Computed values

crystal, space group, case, method, remark, result
Cu2SiTeS2, Imm2, -, DFT (r2SCAN), -, enthalpy of formation -0.4 eV atom⁻¹
In2GeS(110), I-42d, -, "HSE06, as a correction to r2SCAN+rVV10", -, IP (HSE06) 5.21 eV; HSE06 electron affinity of the most stable surface 4.52 eV
MnCo4Ge6, P-3m1, -, DFT (r2SCAN), -, root mean square Fermi velocity 3.59 10⁵ m/s
CsGaS2-mC16, C2/c, (010) surface, DFT (r2SCAN), "on (010), C next to Cs and Ga, H to S", r2SCAN energy of CH4 fragments coadsorbed on neighboring sites 2.51 eV
Mo5C2, C2/c, interstitial Fe, DFT (r2SCAN), -, binding energy of an extra iron atom to the host lattice -3.15 eV; lattice volume expansion due to a single iron interstitial 12.3 Å3; change in total magnetization of the cell upon insertion of one Fe atom 0.93 μB
Tb2MnSbO7, Imma, -, r2SCAN+U, 4f moments left out; the magnetic order is undecided, maximum local magnetic moment 3.42 μB; Js 0.00 T; FM stabilisation energy against the most favourable competing order -1 meV per magnetic atom
Hf2ZrGe2, P4/mbm, -, DFT (r2SCAN), -, V/N 19 Å^3/atom
Ti3NbAl2(11-20), P-3m1, sites: 1, "RPA, on RPBE's structures", -, Cl adsorption energy (RPA) -2.73 eV; ΔE_ads of OH at the RPA level -2.45 eV; RPA adsorption energy of Cl relative to that of OH -0.28 eV